Simulation summary

When H substituting for O (site 2 of 3) in Ca3TeO6 [P21/c] (1 in 24) is calculated with r²SCAN+D4 (remark: doubtful: it includes the strain energy of another functional's geometry), the substitution energy E$_{sub}$ is 4.93 eV.
We ran HSE on a Bi-on-Se substitution (next to 1 Se) in LaSe$_{2}$ [#14] (1 of 16 replaced) (remark: doubtful: it includes the strain energy of another functional's geometry) and found that its substitution energy E$_{sub}$ is 1.43 eV.
We ran rMS-RPBEl on an In-on-Cd substitution in chalcopyrite CdGeAs$_{2}$ [#122] (1 of 10 replaced) (remark: doubtful: it includes the strain energy of another functional's geometry) and found that its substitution energy E$_{sub}$ is 0.38 eV.
We ran MACE-MPA-0 (machine-learned potential) on Ga substituting for Zn in ZnIn2SiO6 [R-3] (1 in 4) and found that its substitution energy E$_{sub}$ is -0.49 eV.
When an Au-on-Pt substitution (site 1 of 5) in Pt$_{7}$Ag$_{5}$ [#25] (1 of 21 replaced) is calculated with HSE, the substitution energy E$_{sub}$ is -0.03 eV.
When a Sb-on-Si substitution in IrNiSi [#216] (1 of 8 replaced) is calculated with PET-OMat-S (machine-learned potential), the substitution energy E$_{sub}$ is 2.22 eV.
We ran r²SCAN on a Co-on-Nb substitution in A15 Nb$_{3}$Ir (1 of 24 replaced) and found that its substitution energy E$_{sub}$ is 1.39 eV.
We ran GGA-PBEsol on a Pt-on-Pd substitution in U$_{2}$PdS$_{4}$ [#43] (1 of 4 replaced) and found that its substitution energy E$_{sub}$ is 0.21 eV.
We ran PET-MAD-S 1.6 (machine-learned potential) on a Pd-on-Zr substitution (4-fold site) in Zr$_{3}$GeO$_{8}$ [#121] (1 of 12 replaced) and found that its substitution energy E$_{sub}$ is 11.45 eV.
We ran r²SCAN on Ni substituting for Ir in Ba2Ir2BSn2 [C2/m] (1 in 8) and found that its substitution energy E$_{sub}$ is 0.93 eV.
We ran GGA-PBEsol on a Zr-on-Ti substitution (12-fold site) in Ti$_{4}$Ga$_{2}$AlGe$_{5}$ [#5] (1 of 16 replaced) and found that its substitution energy E$_{sub}$ is -0.49 eV.
When a Lu-on-Nb substitution in L12 NbRu$_{3}$ (1 of 8 replaced) is calculated with HSE (remark: doubtful), the substitution energy E$_{sub}$ is 1.26 eV.
When a Br-on-Se substitution (site 3 of 4) in In$_{8}$Te$_{3}$Se$_{4}$S [#156] (1 of 12 replaced) is calculated with rVV10 (remark: doubtful), the substitution energy E$_{sub}$ is 0.19 eV.
When a Se-on-S substitution (next to 4 Sc) in Sc$_{5}$AgS$_{8}$ [#119] (1 of 16 replaced) is calculated with MACE-MPA-0 (machine-learned potential), the substitution energy E$_{sub}$ is 0.34 eV.
We ran GGA-PBEsol on a Cd-on-Pd substitution in SrPdIn [#62] (1 of 8 replaced) and found that its substitution energy E$_{sub}$ is 0.83 eV.
When a Hf-on-Ti substitution in TiW$_{2}$ [#227] (1 of 8 replaced) is calculated with SCAN (remark: doubtful: it includes the strain energy of another functional's geometry), the substitution energy E$_{sub}$ is -0.45 eV.